First-principles data

At the r²SCAN0 level, Sc2AlGaO6 [R3] (remark: doubtful: it includes the strain energy of another functional's geometry) shows an enthalpy of mixing ΔH_mix from the R32 end members ScGaO₃ and ScAlO₃ of -2.117 meV/atom. According to PBEsol, Sc4Al3GaO12 [R3] (remark: doubtful: the cell and its end members may not have kept one structure) has an enthalpy of mixing ΔH_mix from the R32 end members ScGaO₃ and ScAlO₃ of -0.047 meV/atom.